[ωB97M-V/SMD//B3LYP-D4 with no outer waters] monocation [Cu(H2NSO3)(H2O)5]⁺ in water solution, octahedral, doublet, ligand bound by 1 amide N; ligand, in any protonation state: sulfamate: Wiberg bond order from Cu to the ligand's amide N = 0.23, minimum copper–water Wiberg bond index = 0.07, max. WBI(Cu–OH2) = 0.18